Computed values

According to DFT-PBEsol, the bcc W(110) / D022 Al3Ti(112) junction (listed from the bottom up, matched at 12:3 surface cells, strained by up to 1.1%, close-packed rows parallel) (remark: the same calculation in r2SCAN missed its lab check; an idealized interface) has a W$_{ad}$ of the W/Al$_3$Ti interface with W below of 4.57 J/m2.

At the LAK + Landauer transport level, the Σ83 (992)[1-10] symmetric tilt grain boundary in bcc Mo (remark: the same calculation in r2SCAN missed its lab check) shows a resistance-area product of 0.818 fΩ m², a ⟨R⟩, average electron reflection probability of 48.0 % and an areal Landauer conductance of 0.5867 ×10¹⁵ S/m².

At the harmonic transition-state theory on rev-vdW-DF2 level, AlH(CH$_3$)$_2$(ads) + TiF$_4$(ads) → AlH(CH$_3$)$_2$F(ads) + TiF$_3$(ads) on Al-terminated γ-TiAl(110) (remark: this method missed its lab check on barriers) shows a log10 of the forward rate constant in site⁻¹ s⁻¹ at 200 °C and unit coverages of 5.2, a log10 of the forward rate constant in site⁻¹ s⁻¹ at 300 °C and unit coverages of 6.7, a log10 of the forward rate constant in site⁻¹ s⁻¹ at 400 °C and unit coverages of 7.7 and a log10 of the reverse rate constant in s⁻¹ at 300 °C, per site at unit coverages of 10.7.

According to scalar-relativistic ωB97M-V, an isolated neutral C–Te atom pair (b = 0 trajectory on the lowest electronic state found, as a function of relative translational energy) (remark: not checked against measurements) has a r$_{min}$ at 1000 eV of 0.4338 Å and a r$_{min}$ at 3000 eV of 0.2746 Å.

According to transition-state theory on rev-vdW-DF2//r2SCAN+rVV10, the reaction C2H5O* + H2 → EtOH + H* at a full inhibitor layer of ethanol (bound by EtOH → C2H5O* + ½ H2; 6.7 per nm²) on bare TiN(100) (1.78 nm² cell, gas at 10 Pa) (remark: r2SCAN+rVV10 missed its lab check on layers' densities and losses; with estimated vibrations) has a log10(r$_{net}$ / s⁻¹) per site at 150 °C, competing reactions neglected of -16.4, a log10(r$_{net}$ / s⁻¹) per site at 250 °C, competing reactions neglected of -11.8, a log10(r$_{net}$ / s⁻¹) per site at 350 °C, competing reactions neglected of -8.7 and a log10(r$_{net}$ / s⁻¹) per site at 450 °C, competing reactions neglected of -6.5.

According to PBEsol on rescaled r2SCAN geometries, P in an interstitial position in scandium trialuminide [No. 221] (p(PH$_3$) = p(H$_2$) = 1 bar, assuming no compound formation) (remark: not checked against measurements) has a log10 of the phosphorus solubility (atoms per host atom) at 100 °C of -23.0, a log10 of the phosphorus solubility (atoms per host atom) at 400 °C of -12.3 and a log10 of the phosphorus solubility (atoms per host atom) at 800 °C of -7.1.

At the r2SCAN-D4//ωB97X-D3(BJ) level, the gas-phase dissociative ionization e⁻ + BMeEt → BEt⁺ (rearranged) + CH3 + 2 e⁻ (remark: not checked against measurements) shows a 0 K thermochemical threshold energy of 11.46 eV.

According to RPBE//rev-vdW-DF2, the elementary step NiCl$_2$* + H* ⟶ NiCl* + HCl* on Ni-terminated δ-phase Ni$_2$Si(100) (axes b < a < c) (remark: this method puts whole depositions too far uphill) has a ΔE of reaction with adsorbates at infinite separation of 0.83 eV.

According to PBE0-D3(BJ)//ωB97X-D3(BJ), gas-phase negative ion formation via e⁻ + Mg(CF$_3$)Cl → Mg(CF$_3$) + Cl⁻ (remark: not checked against measurements) has a 0 K thermochemical threshold energy of 1.08 eV.

According to scalar-relativistic r2SCAN, an isolated pair of neutral Al and Pb atoms (lowest electronic state found, the interaction energy over the bare nuclei's repulsion) (remark: not checked against measurements; lacks spin-orbit coupling, which matters here) has an interatomic screening function at 1 Å separation of 0.00879, an interatomic screening function at 1.1 Å separation of 0.00622, an interatomic screening function at 1.2 Å separation of 0.00446, an interatomic screening function at 1.3 Å separation of 0.00321, an interatomic screening function at 1.4 Å separation of 0.00231 and an interatomic screening function at 1.5 Å separation of 0.00165.

At the ωB97M-V//r2SCAN+rVV10 level, the etch step (*Si)2(*SiF)GeF + HF(g) → (*Si)2GeF2 + *SiHF (HF breaking the Ge-Si dimer bond) on Si$_{0.5}$Ge$_{0.5}$(100) 2×1 with a single F bonded to each dimer atom (1.22 nm² cell, Ge site starting with one 1.74 Å bond to F and 2.40, 2.41 and 2.46 Å bonds to Si) (remark: r2SCAN+rVV10 missed its lab check on barriers; one random arrangement of the alloy) shows an activation barrier relative to the adsorbed state of 1.72 eV, an E$_{TS}$ relative to the separated reactants of 1.29 eV and an activation energy of the reverse reaction of 2.18 eV.

At the DFT-r2SCAN level, V_O + 2 H near the a-Al$_2$O$_3$/a-InGaZnO$_4$ interface (1.5 angstroms inside the InGaZnO$_4$ (amorphous) from interface 1) (remark: one site in one model; one charge is only metastable; the glass itself may hold the carrier; the passivant doesn't stay bonded at the defect; includes a wider rearrangement of the stack; the same calculation in HSE06 missed its lab check) shows a thermodynamic transition level ε(+4/+2) relative to the valence band maximum of amorphous InGaZnO$_4$ of 1.55 eV.

At the DFT-PBEsol level, polar orthorhombic (Pca21) HfO$_2$ ((011) thin film under +3% biaxial strain) (remark: not checked against measurements) shows a mean static relative permittivity at constant strain of 26.6, a through-thickness static dielectric constant at fixed strain of 25.8, an ε$_∞$ (mean) of 5.11, an ε$_{aa}$(0) at fixed strain, a being the long axis of 22.1, a constant-strain static dielectric constant, b-axis component of 29.0 and a static dielectric constant along the polar c axis at fixed strain of 28.6.

According to DFT-r2SCAN, the Ta atom adsorbed on the Al-terminated (101) surface of D0_22 Al$_3$Ta (non-reconstructed surface, lowest-γ termination) (remark: not checked against measurements; its lowest form is Ta on Al's site plus Al adatom; a lower path may exist; this ideal face wouldn't be stable in equilibrium) has an effective attempt frequency ν* (Vineyard) for migration along [010] of 4.9 THz and a size of the imaginary frequency along the reaction coordinate at the transition state, migration along [010] of 2.0 THz.

According to ωB97M-V//ωB97X-D3(BJ), the gas-phase dissociation InF(NH2)2⁺ → InF(NH2)⁺ + NH2 (remark: not checked against measurements) has a ΔE$_{diss}$(0 K) of 1.68 eV.

At the DFT-PBEsol level, cleavage through a sheet of V on Co sites in the (0001) plane of Co [P63/mmc] (4.78 V per nm² or 1 per 4 primitive cells of the plane, neutral cell, cut between atomic planes 1.98 Å apart) shows a traction at a rigid opening displacement of 2.2 Å of 6.60 GPa.